Mg₂Ba₂Sb₃ (space group C2/m) / LDA (remark: doubtful: the gap is so narrow that the bands may be inverted) / electron effective mass m* 0.24 m0
Pb₄CdSe₃Te₂ (space group Cm) / HISS / electron effective mass m* 0.17 m0
Ge₂SeTe, two-dimensional crystal, +1.5% uniaxial strain along a shortest lattice vector / HSE / electron effective mass m* 0.10 m0
Al₂Mg₂S₂Se₃ (space group P-3m1) / rev-vdW-DF2 / electron effective mass m* 0.20 m0
nickel orthotitanate (space group Fd-3m) / r²SCAN / electron effective mass m* 2.19 m0
ZnCdMg₂Te₄ (space group Cm), -1% uniaxial strain along [001] / GGA-PBEsol / electron effective mass m* 0.13 m0
MgAgAlSe3 (space group Cm) / r²SCAN / electron effective mass m* 0.19 m0
CH₄N₂Se (space group P4/nmm) / PBEsol+D3(BJ) / electron effective mass m* 0.78 m0
C₅H₃IN₂O₂ (space group P1), at 4 GPa / r2SCAN+D3(BJ) (remark: doubtful) / electron effective mass m* 2.26 m0
Y4Bi2Se9 (space group P-1) / rev-vdW-DF2 (remark: doubtful) / electron effective mass m* 0.62 m0
Ga₂Co₂Sr (space group Fddd) / HSE (remark: doubtful: the gap is so narrow that the bands may be inverted) / electron effective mass m* 0.22 m0
MgSiAsP (space group P1), P1 order with 58% unlike pairs / r²SCAN / electron effective mass m* 0.35 m0